DFT results

Formula & Space group & Functional & Result \\
\hline
La2Gd2Cu2MnO10 & P21/c & r2SCAN+U, with HSE06's ε∞ & highest Γ-point phonon frequency including LO–TO splitting 704 1/cm; largest principal refractive index 2.38 \\
Gd2Si2O7 & P-1 & r2SCAN, with HSE06's ε∞ & highest Γ-point phonon frequency including LO–TO splitting 1080 1/cm \\
LiCr(TeO$_3$)$_2$ & P3 & r2SCAN+U, with HSE06's ε∞ & highest Γ-point phonon frequency including LO–TO splitting 877 1/cm \\
TiTaVO$_6$ & P$\bar{4}$2$_1$m & r2SCAN, with HSE06's ε∞ & highest Γ-point phonon frequency including LO–TO splitting 851 1/cm; largest principal refractive index 2.41 \\
Na$_2$NiTiO$_4$ & C2/c & r2SCAN+U, with HSE06's ε∞ & highest Γ-point phonon frequency including LO–TO splitting 707 1/cm; Δn(0) 2.68 \\
TaMoO4 & I41md & r2SCAN+U, with HSE06's ε∞ & highest Γ-point phonon frequency including LO–TO splitting 825 1/cm \\
GdNaO$_{6}$Ti$_{2}$ & Cmcm & r2SCAN, with HSE06's ε∞ & highest Γ-point phonon frequency including LO–TO splitting 832 1/cm \\
Bi$_2$FeGaO$_6$ & Pc & r2SCAN+U, with HSE06's ε∞ & highest Γ-point phonon frequency including LO–TO splitting 674 1/cm \\
Y$_2$AlMoO$_6$ & P2$_1$/c & r2SCAN+U, with HSE06's ε∞ & highest Γ-point phonon frequency including LO–TO splitting 722 1/cm \\
Gd$_2$TiO$_5$ & Pnma & r2SCAN, with HSE06's ε∞ & highest Γ-point phonon frequency including LO–TO splitting 881 1/cm; Δn(0) 0.62 \\
V2WO6 & P42/mnm & r2SCAN+U, with HSE06's ε∞ & highest Γ-point phonon frequency including LO–TO splitting 843 1/cm; largest principal refractive index 2.49 \\
KUS3 & Pnma & r2SCAN, with PBEsol+U's ε∞ & highest Γ-point phonon frequency including LO–TO splitting 415 1/cm \\